DFT results

According to r²SCAN, orthorhombic SrMg2Ti2O7 (space group #44) (uniaxial strain ∥ [100]: -1%) has an a-axis length of 3.920 Å, a lattice parameter b of 16.56 Å, a lattice parameter c of 4.092 Å, a calculated density of 4.300 g/cc, a nearest-neighbor distance averaged over all atoms of 1.974 Å and a minimum first-shell distance around Mg of 1.986 Å. At the HSE06+D3 level, rhombohedral CdAt2 (space group #166) (at a pressure of 0.5 GPa) shows an a-axis length of 4.344 Å, a lattice parameter c of 21.16 Å, a calculated density of 7.672 g/cc, a nearest-neighbor distance averaged over all atoms of 3.074 Å, a minimum first-shell distance around Cd of 3.074 Å and a longest Cd bond length in the first coordination shell of 3.074 Å. According to r²SCAN, HfRh2Ni (space group P4/mmm) has an a-axis length of 3.907 Å, a lattice parameter c of 3.742 Å, a calculated density of 12.88 g/cc and a nearest-neighbor distance averaged over all atoms of 2.705 Å. At the GGA-PBEsol level, LaMn2SbAs (space group Cmcm) shows an a-axis length of 5.622 Å, a lattice parameter b of 12.39 Å, a lattice parameter c of 5.552 Å, a calculated density of 7.652 g/cc and a nearest-neighbor distance averaged over all atoms of 2.586 Å.